DFT results

Compound; Space group; Theory; Remark; Result; measured
In2Te3 (indium(III) telluride); I4_1md; r2SCANh+SOC; -; "computed max. energy gap near E_F 1.905 eV; computed energy gap between occupied and unoccupied states 1.905 eV"; In2Te3 (sphalerite, high-temperature, F-43m): band gap 1.0 eV (298 K, approximate)
indium gallium antimonide (In3Ga2Sb5); I-4m2; MACE-MPA-0 (machine-learned potential); without LO-TO splitting; top zone-centre optical mode 190 1/cm; -